Calculated properties

| crystal | space group | theory | min. optical phonon freq. at Γ (imag. as negative) [cm-1] |
|---|---|---|---|
| Li2AgAl3O6 | C2/m, monoclinic | SevenNet-l3i5 (machine-learned potential) | 38.02 |
| AgBiPI | R3m, rhombohedral | PBE+D3(BJ) | 57.25 |
| Ni2CuIn3 | Cmmm, orthorhombic | PET-OMat-S (machine-learned potential) | 58.38 |
| Sn11Si | Cm, monoclinic | PET-OMat-S (machine-learned potential) | 23.84 |